{"compound": "Ca6N2Te3", "space_group": "R-3c", "method": "r2SCAN+rVV10 shifted to the HSE06 gap", "long-wavelength index of refraction": 2.43, "optical permittivity ε_opt": 5.93, "optical constant n at 589 nm": 2.62, "zero-frequency electronic birefringence Δn(0)": 0.065, "optical birefringence at 589 nm": 0.090, "Abbe coefficient": 9.8}
{"compound": "HgGa2O4", "space_group": "Fd-3m", "method": "r2SCAN shifted to the HSE06 gap", "long-wavelength index of refraction": 2.11, "optical permittivity ε_opt": 4.46, "optical constant n at 589 nm": 2.30, "direct absorption onset at α = 1 μm⁻¹ [eV]": 2.21, "calculated absorption onset energy minus bandgap [eV]": 0.03, "direct absorption onset at α = 10 μm⁻¹ [eV]": 3.22}
{"compound": "Ca8Bi4H2O", "space_group": "I4/mmm", "method": "r2SCAN shifted to the HSE06 gap with spin–orbit coupling", "long-wavelength index of refraction": 3.01, "optical permittivity ε_opt": 9.05, "optical constant n at 589 nm": 3.69, "zero-frequency electronic birefringence Δn(0)": 0.083, "optical birefringence at 589 nm": 0.044, "direct absorption onset at α = 1 μm⁻¹ [eV]": 1.31}
{"compound": "Y2I3", "space_group": "C2/m", "method": "r2SCAN+rVV10 shifted to the HSE06 gap", "long-wavelength index of refraction": 2.63, "optical permittivity ε_opt": 6.93, "optical constant n at 589 nm": 3.20, "zero-frequency electronic birefringence Δn(0)": 0.066, "optical birefringence at 589 nm": 2.297, "direct absorption onset at α = 1 μm⁻¹ [eV]": 1.22}
{"compound": "LaBiSe3", "space_group": "Pnma", "method": "r2SCAN+rVV10 shifted to the HSE06 gap", "long-wavelength index of refraction": 3.42, "optical permittivity ε_opt": 11.7, "optical constant n at 589 nm": 4.28, "zero-frequency electronic birefringence Δn(0)": 0.093, "optical birefringence at 589 nm": 0.173, "direct absorption onset at α = 1 μm⁻¹ [eV]": 2.03}
{"compound": "Na2SrNpO4", "space_group": "P2/m", "method": "r2SCAN shifted to the HSE06 gap", "long-wavelength index of refraction": 1.82, "optical permittivity ε_opt": 3.32, "optical constant n at 589 nm": 1.86, "zero-frequency electronic birefringence Δn(0)": 0.126, "optical birefringence at 589 nm": 0.149, "Abbe coefficient": 28}
{"compound": "CrVO5", "space_group": "Pnma", "method": "r2SCAN+U shifted to the HSE06 gap", "long-wavelength index of refraction": 2.37, "optical permittivity ε_opt": 5.61, "optical constant n at 589 nm": 2.65, "zero-frequency electronic birefringence Δn(0)": 0.073, "optical birefringence at 589 nm": 0.183, "direct absorption onset at α = 1 μm⁻¹ [eV]": 2.37}
{"compound": "BaNiCo2F8", "space_group": "P-1", "method": "r2SCAN+U shifted to the HSE06 gap", "long-wavelength index of refraction": 1.53, "optical permittivity ε_opt": 2.34, "optical constant n at 589 nm": 1.54, "zero-frequency electronic birefringence Δn(0)": 0.036, "optical birefringence at 589 nm": 0.038, "Abbe coefficient": 62}
{"compound": "BSe", "space_group": "P-3m1", "method": "r2SCAN+rVV10 shifted to the HSE06 gap", "long-wavelength index of refraction": 2.57, "optical permittivity ε_opt": 6.61, "optical constant n at 589 nm": 2.69, "zero-frequency electronic birefringence Δn(0)": 0.456, "optical birefringence at 589 nm": 0.513, "Abbe coefficient": 19}
{"compound": "Na2TlCrCl8", "space_group": "P2/m", "method": "r2SCAN+U+rVV10 shifted to the HSE06 gap", "long-wavelength index of refraction": 1.90, "optical permittivity ε_opt": 3.63, "optical constant n at 589 nm": 1.99, "zero-frequency electronic birefringence Δn(0)": 0.120, "optical birefringence at 589 nm": 0.138, "direct absorption onset at α = 1 μm⁻¹ [eV]": 2.84}
{"compound": "Li8PoO6", "space_group": "R-3", "method": "r2SCAN shifted to the HSE06 gap", "long-wavelength index of refraction": 1.94, "optical permittivity ε_opt": 3.75, "optical constant n at 589 nm": 1.99, "zero-frequency electronic birefringence Δn(0)": 0.047, "optical birefringence at 589 nm": 0.046, "Abbe coefficient": 23}
{"compound": "pyrochlore Mn2Sb2O7", "method": "r2SCAN+U shifted to the HSE06 gap", "long-wavelength index of refraction": 1.95, "optical permittivity ε_opt": 3.78, "optical constant n at 589 nm": 2.00, "direct absorption onset at α = 1 μm⁻¹ [eV]": 3.00, "calculated absorption onset energy minus bandgap [eV]": 1.32, "direct absorption onset at α = 10 μm⁻¹ [eV]": 5.29}